Simulation summary

Within DFT (r2SCAN), MgRh3H [Pm-3m] (element: H) is found to have a binding energy averaged over all H atoms in the crystal of 0.44 eV per atom, a volume change upon hydrogen uptake relative to the hydrogen-free structure of 4.6 %, a decomposition energy after full hydrogen extraction (negative if stable) of 71 meV/atom, a magnitude of the volume change on inserting all its H of 4.6 % and a mean hydrogen binding energy of 0.44 eV.

Within DFT (PBE), MgRh7H2 [Fm-3m] (element: H) is found to have a binding energy averaged over all H atoms in the crystal of 0.09 eV per atom, a volume change upon hydrogen uptake relative to the hydrogen-free structure of 4.7 %, a decomposition energy after full hydrogen extraction (negative if stable) of -13 meV/atom, a magnitude of the volume change on inserting all its H of 4.7 % and a mean hydrogen binding energy of 0.09 eV.

Within DFT (PBE), Na2AuH3 [R-3m] (element: H) is found to have a binding energy averaged over all H atoms in the crystal of 0.27 eV per atom, a volume change upon hydrogen uptake relative to the hydrogen-free structure of -5.9 %, a decomposition energy after full hydrogen extraction (negative if stable) of 177 meV/atom and an energy above the convex hull with all hydrogen removed of 177 meV/atom.